When Ir substituting for Pb in PbSe2 [I4/mcm] (1 in 8) is calculated with r2SCAN+rVV10, the ΔE_sub is 2.43 eV.
We ran r2SCAN meta-GGA on a Sb atom occupying a Pt lattice site in monoclinic PtTeCl2 [#11] (1 in 8) (remark: doubtful: it includes the strain energy of another functional's geometry) and found that its ΔE_sub is 1.05 eV.
We ran GGA-PBEsol on an Al atom occupying a Hg lattice site (site 2 of 2) in trigonal Cd4Hg2Se5Te [#156] (1 in 6) and found that its ΔE_sub is -0.86 eV.
When Sr substituting for La in LaNi2Al3 [P6/mmm] (1 in 9) is calculated with TM (remark: doubtful: it includes the strain energy of another functional's geometry), the ΔE_sub is 1.37 eV.
We ran vdW-DF2 on a Pb atom occupying an Al lattice site in tetragonal Ba3AlO5 [#140] (1 in 8) and found that its ΔE_sub is 6.12 eV.
When an As atom occupying a Pd lattice site in tetragonal TiPd2 [#139] (1 in 18) is calculated with MACE-MPA-0 (machine-learned potential), the ΔE_sub is -0.04 eV.
We ran mBEEF on an I atom occupying a Te lattice site (site 2 of 3) in monoclinic HfZrSeTe3 [#8] (1 in 18) (remark: doubtful: it includes the strain energy of another functional's geometry) and found that its ΔE_sub is -0.13 eV.
When a Cl atom occupying a Se lattice site (site 1 of 9) in trigonal Hf5Se9Te [#156] (1 in 27) is calculated with r2SCAN+D3(BJ), the ΔE_sub is -0.33 eV.
We ran r2SCAN meta-GGA on La substituting for Ti (6-fold site) in TiO [P-62m] (1 in 18) (remark: doubtful: it includes the strain energy of another functional's geometry) and found that its ΔE_sub is 2.40 eV.
When Al substituting for Nb in Nb3Ir [Pm-3n] (1 in 24) is calculated with GGA-PBEsol, the ΔE_sub is -0.19 eV.
When a Sc atom occupying a Sn lattice site in pyrochlore La2Sn2O7 (1 in 8) is calculated with r2SCAN+D3(BJ)-ATM (remark: doubtful: it includes the strain energy of another functional's geometry), the ΔE_sub is -2.36 eV.
We ran GGA-PBEsol on a W atom occupying a Cd lattice site in tetragonal Cu2CdSnTe4 [#121] (1 in 4) and found that its ΔE_sub is 3.30 eV.
We ran SevenNet-0+D3(BJ) (machine-learned potential) on a Sn atom occupying a Bi lattice site (site 2 of 2) in triclinic CsBi2Br7 [#2] (1 in 8) and found that its ΔE_sub is 0.14 eV.
We ran HSE06 hybrid DFT on a Hg atom occupying an Au lattice site in orthorhombic K2AuP [#63] (1 in 8) (remark: doubtful: it includes the strain energy of another functional's geometry) and found that its ΔE_sub is 1.54 eV.
We ran r2SCAN+rVV10 on a Pd atom occupying an Au lattice site in tetragonal Au2In [#139] (1 in 18) and found that its ΔE_sub is -0.54 eV.
We ran r2SCAN meta-GGA on a Se atom occupying an Ag lattice site in tetragonal AgGaS2 (1 in 8) and found that its ΔE_sub is 2.20 eV.
We ran SevenNet-l3i5 (machine-learned potential) on a Be atom occupying a Mg lattice site (site 1 of 2) in tetragonal Mg3Cd3Zn2S8 [#81] (1 in 6) and found that its ΔE_sub is 0.96 eV.
We ran r2SCAN meta-GGA on a Mn atom occupying a Si lattice site (next to 2 Ge and 2 Sn) in orthorhombic Sn3Ge3Si2 [#25] (1 in 8) and found that its ΔE_sub is 0.79 eV.
When a N atom occupying an O lattice site (next to 2 Si) in cubic V2Si2O7 [#227] (1 in 28) is calculated with HSE06 hybrid DFT (remark: doubtful: it includes the strain energy of another functional's geometry), the ΔE_sub is 4.29 eV.
When a vanadium atom occupying a Ti lattice site in NiAs-type TiS (1 in 18) is calculated with HSE06 hybrid DFT, the ΔE_sub is 1.14 eV.
When a N atom occupying an O lattice site (next to 1 V) in orthorhombic CaV2O5 [#59] (1 in 20) is calculated with HSE06 hybrid DFT (remark: not the ground state), the ΔE_sub is 3.62 eV.
We ran DFT-LDA on Cd substituting for Al (13-fold site) in Ti6Ir7Al16 [Fm-3m] (1 in 16) (remark: doubtful: it includes the strain energy of another functional's geometry) and found that its ΔE_sub is 1.69 eV.
We ran SevenNet-l3i5 (machine-learned potential) on Ni substituting for Si (4-fold site) in ScPt2Si2 [P4/nmm] (1 in 16) and found that its ΔE_sub is 0.32 eV.
When a Pt atom occupying a Co lattice site in Heusler Co2MnGa (1 in 16) is calculated with GGA-PBEsol, the ΔE_sub is -0.34 eV.
We ran DFT-LDA on a Si atom occupying an As lattice site (site 2 of 2) in monoclinic Ba2GeAs2 [#14] (1 in 16) (remark: doubtful: it includes the strain energy of another functional's geometry) and found that its ΔE_sub is 1.97 eV.
We ran GGA-PBEsol on a Si atom occupying an Al lattice site (6-fold site) in trigonal Ba7Al13 [#164] (1 in 26) and found that its ΔE_sub is -0.14 eV.
We ran PET-OMat-S (machine-learned potential) on an Ag atom occupying a Pt lattice site (site 3 of 5) in tetragonal Mg3Pt12Bi [#123] (1 in 24) and found that its ΔE_sub is 0.58 eV.
We ran r2SCAN+rVV10 on a Mo atom occupying a Ta lattice site in cubic TaCoSi [#216] (1 in 8) and found that its ΔE_sub is 1.60 eV.
When Al substituting for Ni in NiAgCu2 [P4/mmm] (1 in 8) is calculated with GGA-PBEsol, the ΔE_sub is -1.32 eV.
We ran r2SCAN meta-GGA on substitutional P in cubic C [#227] (1 in 32) (remark: doubtful) and found that its ΔE_sub is 6.24 eV.
When a C atom occupying a N lattice site (next to 4 Ga) in orthorhombic Ga4AlN5 [#44] (1 in 25) is calculated with HSE06 hybrid DFT (remark: doubtful: it includes the strain energy of another functional's geometry), the ΔE_sub is 4.29 eV.
When a Mg atom occupying a Ca lattice site (14-fold site) in trigonal Ca9Sn3O2 [#164] (1 in 18) is calculated with SevenNet-0 (machine-learned potential), the ΔE_sub is 1.11 eV.